Q: What does PBE0-D3(BJ)//ωB97X-D3(BJ) give for the Ba(OH)⁺ + OH⁻ channel in the electron-impact ion-pair dissociation of gas-phase Ba(OH)2 (remark: not checked against measurements)?
A: The 0 K thermochemical limit for the reaction is 7.27 eV.

Q: What does ωB97M-V//ωB97X-D3(BJ) give for the dissociative attachment of a free electron to CrO2Cl2 (gas phase, products CrOCl2⁻ and O) (remark: not checked against measurements; unsure, as CCSD(T) disagrees; the double hybrid and the other functionals disagree)?
A: The 0 K thermochemical limit for the reaction is 0.30 eV.

Q: What does r2SCAN-D4//ωB97X-D3(BJ) give for the dissociative attachment of a free electron to CF2ClBr (gas phase, products CFClBr⁻ and F) (remark: not checked against measurements)?
A: The 0 K thermochemical limit for the reaction is 2.61 eV.

Task: estimate the ωB97M-V//ωB97X-D3(BJ) result for the gas-phase dissociative ionization e⁻ + InH3(NCMe) → InH3 + MeCN⁺ + 2 e⁻ (NCMe: acetonitrile) (remark: not checked against measurements).
Answer: 0 K thermochemical limit for the reaction 12.39 eV

Q: What does r2SCAN-D4//ωB97X-D3(BJ) give for the gas-phase ion-pair formation e⁻ + MoCl(NCMe) → MoCl⁻ + MeCN⁺ + e⁻ (NCMe: acetonitrile) (remark: not checked against measurements; a ground state's spin is unsure)?
A: The 0 K thermochemical limit for the reaction is 12.03 eV.

Task: estimate the B2GP-PLYP-D3(BJ)//ωB97X-D3(BJ) result for the gas-phase DEA channel SnF4(thf) + e⁻ → SnF4⁻ + THF (thf: tetrahydrofuran) (remark: not checked against measurements).
Answer: 0 K thermochemical limit for the reaction -1.36 eV

Q: What does CCSD(T)//ωB97X-D3(BJ) give for the gas-phase dissociative ionization e⁻ + MoOCl(OMe) → MoO(OMe) + Cl⁺ + 2 e⁻ (remark: not checked against measurements; some of this molecule's thresholds have a large triples correction)?
A: The 0 K thermochemical limit for the reaction is 17.17 eV.

Task: estimate the r2SCAN-D4//ωB97X-D3(BJ) result for the gas-phase dissociative electron attachment e⁻ + TMDSO → CH3SiH(O)CH3 + SiHMe2⁻ (parent molecule: 1,1,3,3-tetramethyldisiloxane) (remark: not checked against measurements).
Answer: 0 K thermochemical limit for the reaction 4.66 eV